Relaxed structures from a DFT study of C on O's site next to Ti on Hf's site in HfZrO4 (Pc)

They can include metastable forms and reference structures, such as a clean host or a free molecule. Learned potentials proposed many of the starting structures, and made any amorphous part.

A periodic cell (CHf23O95TiZr24, charge -2), relaxed in r2SCAN:
144
Lattice="-5.2808 -10.1022 5.078 -5.2348 5.0511 -10.1561 5.2962 -5.0511 -10.1561" pbc="T T T"
Zr -0.106 -1.177 -17.764
O -1.36 -4.848 -16.478
O -1.375 0.16 -16.49
O -0.669 -2.196 -15.938
Hf -2.409 -6.227 -15.227
Hf 0.207 -3.884 -15.226
Hf -2.419 -1.185 -15.225
O -3.804 -5.246 -13.961
O -1.159 -4.87 -13.956
O -3.788 -0.199 -13.952
O -1.157 0.176 -13.968
O -4.543 -2.879 -13.462
O -4.542 -7.941 -13.406
O -1.903 -7.215 -13.399
O 0.73 -2.889 -13.409
O -1.894 -2.184 -13.424
Zr -2.761 -8.913 -12.692
Zr -5.388 -6.205 -12.688
Zr -0.123 -6.236 -12.685
Zr 2.513 -3.868 -12.692
Zr -0.122 -1.187 -12.69
Zr -2.752 1.185 -12.69
Zr -2.792 -3.853 -12.646
O -4.015 -10.284 -11.407
O -1.383 -9.909 -11.409
O -4.051 -5.228 -11.37
O 1.257 -5.238 -11.404
O -1.38 -4.86 -11.405
O 3.89 -4.866 -11.412
O -4.03 -0.178 -11.397
O -1.389 0.176 -11.412
O -3.318 -7.904 -10.869
O -5.99 -7.299 -10.934
O -0.688 -7.233 -10.856
O 1.948 -2.857 -10.876
O -3.287 -2.811 -10.93
O -0.662 -2.18 -10.85
O -3.326 2.193 -10.855
O -5.946 -2.274 -10.813
Hf -2.435 -11.27 -10.158
Hf -5.07 -8.911 -10.151
Hf 0.204 -8.923 -10.16
Hf -2.453 -6.201 -10.156
Hf -2.446 -1.189 -10.154
Hf 2.842 -6.216 -10.144
Hf 0.21 -3.87 -10.148
Hf -5.062 1.178 -10.147
Ti -5.126 -3.945 -10.018
O -3.811 -10.299 -8.885
O -1.181 -9.909 -8.901
O -3.774 -5.198 -8.881
O 1.468 -5.226 -8.876
O -1.166 -4.852 -8.884
O 4.098 -4.869 -8.888
C -6.429 -4.766 -8.946
O -3.803 -0.17 -8.882
O -6.433 0.202 -8.88
O -1.172 0.207 -8.878
O -4.537 -7.918 -8.377
O -7.178 -7.263 -8.353
O -4.51 -2.835 -8.364
O -1.92 -12.268 -8.342
O 0.715 -7.931 -8.339
O -1.919 -7.204 -8.338
O 3.346 -7.222 -8.337
O 0.714 -2.878 -8.334
O -1.905 -2.156 -8.336
O -4.554 2.174 -8.33
O -7.222 -2.084 -8.247
Zr -5.42 -6.168 -7.652
Zr -8.008 -3.906 -7.65
Zr -0.128 -11.288 -7.634
Zr -2.782 -8.899 -7.626
Zr 2.507 -8.932 -7.623
Zr -0.13 -6.227 -7.615
Zr -2.77 -3.853 -7.617
Zr 2.507 -3.836 -7.582
Zr -5.395 -1.194 -7.613
Zr -0.131 -1.175 -7.614
Zr -2.767 1.187 -7.609
O -1.389 -9.914 -6.367
O -4.029 -10.277 -6.345
O 1.246 -10.299 -6.344
O 1.232 -5.254 -6.322
O -9.285 -5.244 -6.335
O -4.014 -5.222 -6.328
O -6.656 -4.857 -6.287
O -1.387 -4.855 -6.325
O -4.026 -0.183 -6.327
O -1.402 0.186 -6.329
O -0.699 -12.297 -5.815
O -3.334 -7.907 -5.786
O 1.932 -7.915 -5.805
O -5.99 -7.25 -5.767
O -0.711 -7.249 -5.801
O 1.911 -2.874 -5.781
O -3.342 -2.849 -5.784
O -5.952 -2.18 -5.76
O -0.709 -2.19 -5.777
O -3.341 2.193 -5.776
O -8.593 -2.862 -5.731
Hf 0.207 -13.967 -5.073
Hf -2.437 -11.268 -5.099
Hf -5.089 -8.916 -5.083
Hf 0.192 -8.933 -5.102
Hf -7.704 -6.228 -5.071
Hf -2.436 -6.219 -5.075
Hf -5.076 -3.882 -5.069
Hf 0.196 -3.88 -5.061
Hf -2.449 -1.175 -5.073
O -1.195 -9.911 -3.865
O -3.827 -10.299 -3.822
O -9.092 -5.245 -3.804
O -3.82 -5.239 -3.806
O -6.453 -4.861 -3.79
O -1.185 -4.884 -3.785
O -3.833 -0.196 -3.802
O -1.222 0.2 -3.807
O -1.933 -12.28 -3.31
O -4.581 -7.927 -3.273
O -1.936 -7.223 -3.254
O -1.94 -2.174 -3.258
O -7.213 -7.207 -3.236
O -4.564 -2.891 -3.241
O 0.679 -2.904 -3.233
Zr -2.783 -8.93 -2.55
Zr -0.144 -6.287 -2.478
Zr -5.411 -6.235 -2.527
Zr -2.771 -3.884 -2.52
Zr -0.153 -1.18 -2.541
O -1.454 -9.978 -1.377
O -4.063 -10.269 -1.266
O -4.047 -5.234 -1.257
O -1.418 -4.905 -1.231
O -3.374 -7.905 -0.728
O -5.995 -7.242 -0.709
O -3.345 -2.857 -0.702
O -0.727 -2.2 -0.707
Hf -2.42 -11.215 0.009
Hf -5.101 -8.935 0
Hf -2.436 -6.279 0.032
O -3.918 -10.339 1.259
O -3.846 -5.232 1.255
O -4.576 -7.931 1.79
